First-principles data

Within r²SCAN, fcc Cu(111) with one adsorbed S atom per cell (89 Å² surface cell) is found to have a mean Cu-S bond length between added atoms and substrate of 2.21 angstrom.